DFT results

crystal  space group  case  method  remark  result
CuZnP2O7  P-1  at 300 K  r²SCAN  -  median speed of the phonons responsible for heat conduction along the hardest heat-flow direction 1.6 km s⁻¹; median τ_ph (heat carriers, lowest-κ direction) 11 ps
barium oxide  P63/mmc  electrons in the conduction band  HSE06 with spin–orbit coupling  -  thermopower at 900 K for a doping level of 1e+18 cm⁻³ -578 μV/K; thermopower at 900 K for a doping level of 1e+19 cm⁻³ -383 μV/K; thermopower at 900 K for a doping level of 1e+20 cm⁻³ -213 μV/K; thermopower at 900 K for a doping level of 1e+21 cm⁻³ -98 μV/K
ordered PtSe0.25S0.75  P-4m2  -  r2SCAN with spin–orbit coupling  The undoped crystal's own electrons and holes change the coefficient by 10 μV/K or more up to 10¹⁸ per cm³ at 600 K and up to 10¹⁹ at 900 K, and the second set's often at heavier doping and lower temperature too. Those values hang on the gap, and on giving electrons and holes the same relaxation time. r2SCAN usually makes a gap too narrow. HSE06 gives these bands a gap of 1.44 eV  undoped electrical conductivity over relaxation time along the a axis at room temperature 8e-05 ×10¹⁸ per Ω m s; undoped electrical conductivity over relaxation time along the a axis at 600 K 0.039 ×10¹⁸ per Ω m s; undoped electrical conductivity over relaxation time along the a axis at 900 K 0.45 ×10¹⁸ per Ω m s; intrinsic c-axis conductivity normalised by the relaxation time τ at room temperature 3.1e-05 ×10¹⁸ per Ω m s; intrinsic c-axis conductivity normalised by the relaxation time τ at 600 K 0.020 ×10¹⁸ per Ω m s; intrinsic c-axis conductivity normalised by the relaxation time τ at 900 K 0.27 ×10¹⁸ per Ω m s
Al2BaSi2  Pnma  electrons in the conduction band  HSE06 with spin–orbit coupling  -  (S²σ/τ)_max at room temperature 3.1 ×10¹⁰ W/(m K² s); (S²σ/τ)_max at T = 600 K 9.5 ×10¹⁰ W/(m K² s); (S²σ/τ)_max at T = 900 K 17 ×10¹⁰ W/(m K² s)
Y4Te3Se4  C2/m  -  r2SCAN with spin–orbit coupling  -  intrinsic conductivity per unit relaxation time (σ/τ) along the best-conducting principal axis at T = 900 K 0.0028 ×10¹⁸ per Ω m s; undoped electrical conductivity over relaxation time along the second principal axis at 900 K 0.00063 ×10¹⁸ per Ω m s; undoped conductivity-to-relaxation-time ratio in the third most conductive principal direction at 900 K 0.00045 ×10¹⁸ per Ω m s
AlFeCo2  P4/mmm  -  PBEsol  -  300 K current-weighted mean free path of conduction electrons 16 nm; spin polarisation of the current towards the majority spin 72 %
CuCr(PO4)2  P21/m  at 600 K  r2SCAN+U  -  wavenumber below which vibrational modes carry 50% of the heat current 70 cm⁻¹; wavenumber below which vibrational modes carry 90% of the heat current 177 cm⁻¹
SnMgAsP  Cc  -  r2SCAN with spin–orbit coupling  -  intrinsic Seebeck coefficient at 900 K with DOS scattering -751 μV/K